Computed values

the aqueous cleavage of the Ge-O bond of Ge(OH)3-OSiH3 (a cluster model of SiGe's oxide) by OH⁻, 4 further explicit waters, etchant at 1 mol/L, an alternative to the lowest path found, associative path | PBE0-D3(BJ)/SMD//B3LYP-D4 (remark: this method missed its lab check) | activation free energy at 25 °C (largest rise from the reactants or any earlier minimum): 34.9 kJ/mol